Within TPSS, Sc6As2PS3 (C2/m) (remark: doubtful: it includes the strain energy of another functional's geometry) is found to have a mixing energy relative to Sc2AsS and Sc2PS in the R-3m structure of 1.564 meV/atom.